{"formula": "MgSiS3", "case": "isolated sheet, bilayer, 0° twist, S over deeper-lying S", "xc": "LDA", "remark": "doubtful", "E_vac − E_F [eV]": 5.2}
{"formula": "SnSTe", "case": "isolated sheet, two monolayers stacked with a 180° twist, tellurium above sulfur", "xc": "optB86b-vdW", "density of states within about 0.2 eV of the Fermi energy [states/eV per atom]": 0.436, "interlayer binding energy E_b of the two sheets [J m⁻²]": 0.252}